## amorphous In-Ga-Zn oxide (In:Ga:Zn = 3:2:1), O atom (neighbours Ga at 1.90 Å (which has 4 O), Ga at 1.93 Å (4 O), Ga at 2.21 Å (5 O), In at 2.22 Å (6 O)), defect-free, quenched sample 4, 1 eV broadening, energy scale calibrated to ZnO's measured peak
r²SCAN with a full core hole results
remark: such values missed their lab check; a learned potential made the glass
onset energy of the oxygen K-edge NEXAFS spectrum at the 0.25 Mb level: 532.64 eV
centroid energy of the O K-edge absorption spectrum between 528 and 548 eV: 538.65 eV
O K-edge XAS peak position (1st of 2 peaks): 534.6 eV
O K-edge photoabsorption peak location (no. 2 of 2): 540.9 eV